First-principles data

With PBEsol, we obtain for vacancies created by randomly removing Si atoms in titanium monosilicide (TiSi) in Pnma (3.1 per 100 lattice sites, or 6% of the Si sites, begun with parallel moments) (remark: relaxed without spin) a mean size of an atom's magnetic moment of 0.00 μB and a largest size of an atom's magnetic moment of 0.10 μB.